Computed values

Calculations on a C atom (in C3H8O2V; bonded to 3 H and C; one of 2 alike) of the adsorbed product of the step O-VO(OiPr)2* → O-VHO(OiPr)* + Me2C=O (earlier: VO(OiPr)3 binds at O-H and loses OiPr as iPrOH) on α-cristobalite SiO2(101) with 4.9 single silanols per nm² (coverage 0.61 per nm²) with PBEsol ΔSCF on r2SCAN+rVV10 geometries (remark: not checked against measurements; the product may have lower forms) yield a core-level C 1s binding-energy shift (relative to C bonded to 3 H and C in gaseous VO(OiPr)3) of -0.08 eV.

With HSE06 ΔSCF on r2SCAN+rVV10 geometries, we obtain for a C atom (bonded to 3 H and C) of intact adsorbed acetic acid on hydroxylated monoclinic HfO2(001), with 7.6 bridging OH per nm² (coverage 0.95 per nm²) (remark: not checked against measurements; at best metastable, as a reacted form is lower) a ΔBE(C 1s) vs. C bonded to 3 H and C in AcOH(g) of -0.36 eV.

With PBEsol ΔSCF on r2SCAN+rVV10 geometries, we obtain for a C atom (bonded to 3 H and C; C-C 1.49 Å) of intact adsorbed acetylacetone (enol) on pristine (010) facet of β-phase Ga2O3 (adsorbate coverage of 0.73 per nm²) (remark: not checked against measurements; the surface is metastable, as it has a lower form; at best metastable, as a reacted form is lower; a bond of the surface opens) an E_B(C 1s) − E_B(C 1s of C bonded to 3 H and C in gaseous Hacac, 1.50 Å from its heavy neighbor) of -0.12 eV.

Calculations on a nearest-neighbor C_S–Cl_S pair in 2H-molybdenum disulphide (#194) (2H polytype, at the measured lattice, charge -1, atom: C with 3 Mo at 1.99 to 2.00 Å, part of the defect) with HSE06 ΔSCF on r2SCAN geometries (remark: such values missed their lab check) yield a C 1s XPS chemical shift vs. C on the S site (q = -2) of 0.63 eV.

With r2SCAN ΔSCF, we obtain for a nearest-neighbor As_Si–S_C pair in 4H-silicon carbide (4H polytype, charge +1, on the Si site with 4 C at 1.89 to 1.90 Å and the C site with 4 Si at 1.88 to 1.90 Å, atom: C with 3 Si at 1.86 to 1.92 Å and 1 As at 1.92 Å, 1.9 Å from the defect) (remark: such values missed their lab check) a C 1s binding energy shift with respect to the corresponding site in the pristine bulk of 0.60 eV, a C 1s BE shift referenced to the mean over C sites in the pristine host of 0.63 eV, an initial-state contribution to the C 1s core-level shift relative to the same site in the perfect crystal of 0.87 eV and a final-state contribution to the C 1s core-level shift relative to the same site in the perfect crystal of -0.27 eV.

Calculations on a C atom (bonded to O, and to N of the surface) of intact adsorbed CO on (111) face of TiN with NH filling all positions of the missing next nitrogen layer (adsorbate coverage of 1.08 per nm²) with r2SCAN ΔSCF on r2SCAN+rVV10 geometries (remark: not checked against measurements; an idealized termination; a bond of the surface opens) yield a ΔBE(C 1s) vs. C bonded to O in CO(g) (adsorbate-free surface work function Φ added) of -5.89 eV, a C 1s BE shift, initial-state part (adsorbate-free surface WF added, reference: C bonded to O in gas-phase CO) of -0.13 eV and a C 1s BE shift due to final-state effects, referenced to C bound to O in CO vapor (WF of the adsorbate-free surface added to the BE) of -5.76 eV.

With RPBE ΔSCF on r2SCAN+rVV10 geometries, we obtain for a C atom (bonded to 3 H and Al, and to W of the surface) of intact adsorbed AlMe2(OiPr) on bare W(110) (coverage 0.88 per nm²) (remark: not checked against measurements; at best metastable, as a reacted form is lower) a core-level C 1s binding-energy shift (relative to C bonded to 3 H and Al in gaseous AlMe2(OiPr), 1.95 Å from its heavy neighbour, after adding the adsorbate-free surface's work function) of -1.44 eV.

Calculations on a C atom (in C6H19N3OTa; bonded to 3 H and N; one of 6 alike) of the adsorbed product of the step O-Ta(NMe2)4* + H2O → O-Ta(NMe2)3(OH)* + HNMe2 (earlier: Ta(NMe2)5 binds at O-H and loses NMe2 as HNMe2) on hydroxylated hexagonal La2O3(0001) surface at a coverage of 10.0 OH nm⁻² (adsorbate coverage of 0.83 per nm²) with HSE06 ΔSCF on r2SCAN+rVV10 geometries (remark: not checked against measurements; one of several forms of this termination; the surface is metastable, as it has a lower form; the product may have lower forms; a little less sure, as it converged slowly) yield a C 1s CLS relative to the C bound to 3 H and N in gas-phase PDMAT of -1.46 eV.

With HSE06 ΔSCF on r2SCAN+rVV10 geometries, we obtain for a C atom (in C6H8N, which has no bond to the surface; bonded to H and 2 C; one of 5 alike) of reacted aniline (turned into C6H8N (with H from the slab, with no bond to the surface)) on OH-terminated α-Al2O3(0001) with terminal and bridging OH densities of 5.1 and 5.1 nm⁻², respectively (adsorbate coverage of 0.73 per nm²) (remark: not checked against measurements; other products may be lower) a core-electron binding-energy shift of C 1s relative to C bonded to H and 2 C in aniline vapour, averaged over 5 such atoms of 1.39 eV.

With HSE06 ΔSCF, we obtain for a C atom (bonded to 1 H at 1.10 Å and 3 Si at 1.86 to 1.87 Å; bonded to the added H; 1.0 Å into the 4H-SiC from the interface at the Si face (0001) of 4H-SiC) at a Si vacancy with added 3 H (charge 0; spin moment 1 μB; 3.1 Å into the 4H-SiC from the interface at the Si face (0001) of 4H-SiC) in a stack of SiO2 on the {0001} faces of 4H-SiC (remark: atoms' shifts narrowly missed their lab check; one small model of the interface; the mean of any spin-split line) a C 1s binding energy shift with respect to the same atom without the defect of 0.12 eV.

With PBEsol ΔSCF on r2SCAN+rVV10 geometries, we obtain for a C atom (in C9H24HfN3; bonded to 3 H, N and Hf) of the adsorbed product of the step Hf(NEtMe)4 → Hf(NEtMe)3* + NEtMe* on pristine (0001) facet of β-phase Si3N4 (adsorbate coverage of 0.67 per nm²) (remark: not checked against measurements; the surface is metastable, as it has a lower form; the product may have lower forms) a carbon 1s core-electron binding-energy shift relative to C bonded to 3 H and N in gaseous Hf(NEtMe)4, averaged over 4 such atoms of 1.80 eV.

With PBEsol ΔSCF on r2SCAN+rVV10 geometries, we obtain for a C atom (bonded to 3 H and C; one of 4 alike) of intact adsorbed Si(OEt)4 on bare TiSi2 (001) substrate (C54 phase) (adsorbate coverage of 0.64 per nm²) (remark: not checked against measurements; the thin slab distorts; the surface is metastable, as it has a lower form) a core-level C 1s binding-energy shift (relative to C bonded to 3 H and C in gaseous Si(OEt)4, after adding the adsorbate-free surface's work function) of -1.46 eV.